At the PET-OMAD-S (machine-learned potential) level, zincblende magnesium sulfide shows a shear modulus (VRH average) of 17.76 GPa, a polycrystalline Young's modulus (Hill) of 48.15 GPa, a relative energy vs. the P42/mnm polymorph of -22.20 meV atom⁻¹, an isotropic Poisson ratio (VRH) of 0.356, a longitudinal sound velocity v_l (polycrystalline) of 6.185 km/s and a transverse elastic wave velocity in the polycrystal of 2.925 km/s.
According to MACE-MPA-0 (machine-learned potential), HfTi3Si2 (P-3m1) has a shear modulus (VRH average) of 78.24 GPa, a polycrystalline Young's modulus (Hill) of 201.0 GPa, an elastic stiffness coefficient c11 of 281.7 GPa, an elastic stiffness coefficient c12 of 138.2 GPa, an elastic stiffness coefficient c13 of 77.71 GPa and an elastic stiffness coefficient c33 of 258.1 GPa.
At the optB88-vdW level, Al3GaSb3P (R3m) shows a shear modulus (VRH average) of 33.03 GPa, a polycrystalline Young's modulus (Hill) of 82.26 GPa, a frequency of the highest optical mode at Γ in the computed cell of 355.0 cm-1, a ΔE_mix vs. P-43m Ga4Sb3P and P-43m Al4Sb3P of 1.578 meV atom⁻¹, an isotropic Poisson ratio (VRH) of 0.245 and a calculated Vickers hardness (empirical relation) of 4.988 GPa.
At the PET-OMAD-S (machine-learned potential) level, GaAl2As3 (C222) shows a shear modulus (VRH average) of 36.74 GPa, a polycrystalline Young's modulus (Hill) of 92.95 GPa, an isotropic Poisson ratio (VRH) of 0.265, a calculated Vickers hardness (empirical relation) of 5.547 GPa, a longitudinal sound velocity v_l (polycrystalline) of 5.220 km/s and a transverse elastic wave velocity in the polycrystal of 2.951 km/s.
According to DFT-PBEsol, AlHgScZn (F-43m) has a shear modulus (VRH average) of 11.41 GPa, a polycrystalline Young's modulus (Hill) of 32.79 GPa, an elastic stiffness coefficient c11 of 91.43 GPa, an elastic stiffness coefficient c12 of 85.14 GPa, an elastic stiffness coefficient c44 of 24.91 GPa and an isotropic Poisson ratio (VRH) of 0.437.
According to MACE-MPA-0 (machine-learned potential), Ni2V (Cmcm) has a shear modulus (VRH average) of 75.00 GPa, a polycrystalline Young's modulus (Hill) of 199.5 GPa, an isotropic Poisson ratio (VRH) of 0.330, a longitudinal sound velocity v_l (polycrystalline) of 6.064 km/s, a transverse elastic wave velocity in the polycrystal of 3.055 km/s and a Θ_D (elastic) of 450.6 K.
According to DFT-PBEsol, CsRbTe (F-43m) has a shear modulus (VRH average) of 4.72 GPa, a polycrystalline Young's modulus (Hill) of 12.51 GPa, a relative energy vs. the P4/nmm polymorph of 6.01 meV atom⁻¹, an isotropic Poisson ratio (VRH) of 0.326 and a longitudinal sound velocity v_l (polycrystalline) of 2.261 km/s.
At the SevenNet-0 (machine-learned potential) level, CsIO6Sr2 (R3) shows a shear modulus (VRH average) of 25.21 GPa, a polycrystalline Young's modulus (Hill) of 66.12 GPa, an elastic stiffness coefficient c11 of 106.8 GPa, an elastic stiffness coefficient c12 of 51.46 GPa, an elastic stiffness coefficient c13 of 36.39 GPa and an elastic stiffness coefficient c33 of 76.33 GPa.
At the PET-OMAD-S+D3(BJ) (machine-learned potential) level, MgCdHg2Se4 (P3m1) shows a shear modulus (VRH average) of 11.08 GPa, a polycrystalline Young's modulus (Hill) of 31.09 GPa, an elastic stiffness coefficient c11 of 69.31 GPa, an elastic stiffness coefficient c12 of 50.73 GPa, an elastic stiffness coefficient c13 of 40.11 GPa and an elastic stiffness coefficient c33 of 80.00 GPa.
According to PET-OMat-S (machine-learned potential), AlCLaTi2 (P4/mmm) has a shear modulus (VRH average) of 49.68 GPa, a polycrystalline Young's modulus (Hill) of 127.1 GPa, an elastic stiffness coefficient c11 of 191.7 GPa, an elastic stiffness coefficient c12 of 90.67 GPa, an elastic stiffness coefficient c13 of 27.07 GPa and an elastic stiffness coefficient c33 of 195.9 GPa.
According to PET-MAD-S 1.6 (machine-learned potential), K2Li2SeTe (P4mm) has a shear modulus (VRH average) of 14.68 GPa, a polycrystalline Young's modulus (Hill) of 36.38 GPa, an elastic stiffness coefficient c11 of 49.39 GPa, an elastic stiffness coefficient c12 of 6.42 GPa, an elastic stiffness coefficient c13 of 15.89 GPa and an elastic stiffness coefficient c33 of 34.73 GPa.
According to DFT (LDA), KORb (F-43m) has a shear modulus (VRH average) of 12.49 GPa, a polycrystalline Young's modulus (Hill) of 33.60 GPa, an elastic stiffness coefficient c11 of 73.15 GPa, an elastic stiffness coefficient c12 of 17.69 GPa and an elastic stiffness coefficient c44 of 6.84 GPa.
At the PET-MAD-S 1.6 (machine-learned potential) level, AuCu3ScSn (R3m) shows a shear modulus (VRH average) of 35.51 GPa, a polycrystalline Young's modulus (Hill) of 96.24 GPa, a frequency of the highest optical mode at Γ in the computed cell of 280.8 cm-1, an isotropic Poisson ratio (VRH) of 0.355, a longitudinal sound velocity v_l (polycrystalline) of 4.058 km/s and a transverse elastic wave velocity in the polycrystal of 1.923 km/s.
At the MACE-MPA-0 (machine-learned potential) level, Ba2BiSbO2Te3 (Cm) shows a shear modulus (VRH average) of 18.29 GPa, a polycrystalline Young's modulus (Hill) of 45.53 GPa, a frequency of the highest optical mode at Γ in the computed cell of 560.3 cm-1, a ΔE_mix vs. C2/m Ba2Bi2O2Te3 and C2/m Ba2Sb2O2Te3 of -1.964 meV atom⁻¹, an isotropic Poisson ratio (VRH) of 0.245 and a longitudinal sound velocity v_l (polycrystalline) of 2.980 km/s.
According to DFT-PBEsol, ordered WIn0.5Ga0.5O4 (Imm2) has a shear modulus (VRH average) of 73.64 GPa, a polycrystalline Young's modulus (Hill) of 197.5 GPa, an isotropic Poisson ratio (VRH) of 0.341, a longitudinal sound velocity v_l (polycrystalline) of 6.062 km/s, a transverse elastic wave velocity in the polycrystal of 2.978 km/s and a Θ_D (elastic) of 443.2 K.
At the PET-OMat-S (machine-learned potential) level, ordered Ba1.5Ca0.5SnBi (Fmmm) shows a shear modulus (VRH average) of 10.57 GPa, a polycrystalline Young's modulus (Hill) of 28.15 GPa, a frequency of the highest optical mode at Γ in the computed cell of 125.9 cm-1, an isotropic Poisson ratio (VRH) of 0.331, a longitudinal sound velocity v_l (polycrystalline) of 2.581 km/s and a transverse elastic wave velocity in the polycrystal of 1.297 km/s.
According to DFT-PBEsol, KBiSSe (R3m) has a shear modulus (VRH average) of 22.34 GPa, a polycrystalline Young's modulus (Hill) of 56.13 GPa, an elastic stiffness coefficient c11 of 74.08 GPa, an elastic stiffness coefficient c12 of 20.98 GPa and an elastic stiffness coefficient c13 of 24.46 GPa.
At the MACE-MPA-0 (machine-learned potential) level, ZrAuGe2 (P4/nmm) shows a shear modulus (VRH average) of 61.77 GPa, a polycrystalline Young's modulus (Hill) of 160.4 GPa, an elastic stiffness coefficient c11 of 203.8 GPa, an elastic stiffness coefficient c12 of 117.9 GPa, an elastic stiffness coefficient c13 of 92.00 GPa and an elastic stiffness coefficient c33 of 186.8 GPa.
According to PET-OMat-S (machine-learned potential), Y2PtP (Amm2) has a shear modulus (VRH average) of 44.22 GPa, a polycrystalline Young's modulus (Hill) of 115.5 GPa, an isotropic Poisson ratio (VRH) of 0.306, a longitudinal sound velocity v_l (polycrystalline) of 4.523 km/s, a transverse elastic wave velocity in the polycrystal of 2.393 km/s and a Θ_D (elastic) of 285.4 K.
At the PET-MAD-S 1.6 (machine-learned potential) level, ordered CdSn0.5Ge0.5N2 (I-4) shows a shear modulus (VRH average) of 59.08 GPa, a polycrystalline Young's modulus (Hill) of 155.9 GPa, an elastic stiffness coefficient c11 of 202.2 GPa, an elastic stiffness coefficient c12 of 118.1 GPa, an elastic stiffness coefficient c13 of 123.2 GPa and an elastic stiffness coefficient c33 of 166.7 GPa.
According to DFT-PBEsol, Al2BiIn2P3 (Amm2) has a shear modulus (VRH average) of 29.51 GPa, a polycrystalline Young's modulus (Hill) of 76.43 GPa, an isotropic Poisson ratio (VRH) of 0.295, a longitudinal sound velocity v_l (polycrystalline) of 4.605 km/s, a transverse elastic wave velocity in the polycrystal of 2.482 km/s and a Θ_D (elastic) of 280.7 K.
According to DFT-r2SCAN, Ca2Mg2SiGe (Pmc21) has a shear modulus (VRH average) of 43.38 GPa, a polycrystalline Young's modulus (Hill) of 102.0 GPa, an isotropic Poisson ratio (VRH) of 0.175, a longitudinal sound velocity v_l (polycrystalline) of 6.311 km/s and a transverse elastic wave velocity in the polycrystal of 3.959 km/s.
At the PET-OMat-S (machine-learned potential) level, SrAgCuGe2 (I-4m2) shows a shear modulus (VRH average) of 35.07 GPa, a polycrystalline Young's modulus (Hill) of 88.99 GPa, an elastic stiffness coefficient c11 of 113.2 GPa, an elastic stiffness coefficient c12 of 25.65 GPa, an elastic stiffness coefficient c13 of 48.27 GPa and an elastic stiffness coefficient c33 of 108.5 GPa.
At the MACE-MPA-0 (machine-learned potential) level, Au5Se (P-62m) shows a shear modulus (VRH average) of 9.13 GPa, a polycrystalline Young's modulus (Hill) of 26.68 GPa, an elastic stiffness coefficient c11 of 126.0 GPa, an elastic stiffness coefficient c12 of 111.7 GPa, an elastic stiffness coefficient c13 of 110.0 GPa and an elastic stiffness coefficient c33 of 136.9 GPa.